DFT results

formula & space group & system & functional & remark & result \\
\hline
LaBi2Sc3O9 & Cm, #8 & - & DD-r²SCANH & - & theoretical E_g 3.69 eV \\
NbMo3S4Se4 & P-6m2 & - & GFN1-xTB (tight binding) & doubtful: it relaxed to a cell whose proportions differ from the given one's by over 8% & density of states within about 0.4 eV of the Fermi energy 0.373 states/eV per atom \\
La2PtSi2 & C2/m, #12 & Vac_Pt^{0} center, 30-atom supercell, elemental reference states & HSE06 hybrid DFT & doubtful: it includes the strain energy of another functional's geometry & formation enthalpy 3.18 eV \\
Ge4Si11C & Cm & neutral Ge vacancy (site 2 of 4), 32-atom cell, from the pure elements & r²SCAN+SOC & doubtful: it includes the strain energy of another functional's geometry & formation enthalpy 2.98 eV \\
TiMo2Si2C5 & P3m1, #156 & Ga_Si center (site 1 of 2), substituted fraction x = 1/8 & HSE06 hybrid DFT & - & ΔE_sub 1.31 eV \\
LaHBr2 & P63/mmc, #194 & two-dimensional crystal, layer count 3 & HSEsol & - & electron affinity χ 2.84 eV \\
SiS2 & P21/c, #14 & Cr_Si center, substituted fraction x = 1/12 & HISS & - & theoretical maximum bandgap in the neighbourhood of the Fermi energy 2.337 eV; theoretical HOMO-LUMO gap 2.337 eV; total magnetic moment per cell 2 Bohr magnetons; highest spin magnetic moment among all atomic sites 2.261 Bohr magnetons \\
Ca2Mg2Cu & R-3m, #166 & - & DFT (PBEsol) & - & V/N 25.1 Å³/atom \\
MgCdTe2 & R3m, #160 & (11-20) face, d_slab = 9.2 Å & DFT-LDA & - & electron affinity χ 3.78 eV \\
MgCd2ZnO4 & Cm, #8 & - & SevenNet-l3i5 (machine-learned potential) & - & Hill shear modulus 28.00 GPa; VRH-averaged elastic modulus E 77.18 GPa; Poisson's ratio (Voigt–Reuss–Hill average) 0.378 \\
Rb2Co2NiS4 & Fmmm & (110) surface, 9.8 Å film & HSE06 hybrid DFT & - & highest spin magnetic moment among all atomic sites 1.938 Bohr magnetons \\
K2NiF4-type Ba2ZrO4 & - & - & DFT-LDA & - & theoretical maximum bandgap in the neighbourhood of the Fermi energy 3.017 eV; theoretical HOMO-LUMO gap 3.017 eV \\
Cd4HgS4Se & Imm2, #44 & - & DFT (PBEsol) & - & transverse wave speed c_T in a polycrystalline solid 1.729 km s⁻¹; θ_D^el 197.2 K \\
IrRh8 & I4/mmm, #139 & Ir_Rh^{0} center (next to 2 Ir and 10 Rh), Ir-rich case, periodic cell with 27 atoms & HSE06 hybrid DFT & doubtful: it includes the strain energy of another functional's geometry & formation enthalpy -0.08 eV \\
PdP2S6 & C2, #5 & two-dimensional crystal, 1 monolayer & r2SCAN meta-GGA & - & average electron effective mass 0.94 m_e \\
RbNiInCl6 & P312 & (11-20) surface, 9.5 Å film & r²SCAN+rVV10 & doubtful: it includes the strain energy of another functional's geometry & surface formation energy 0.33 J m⁻² \\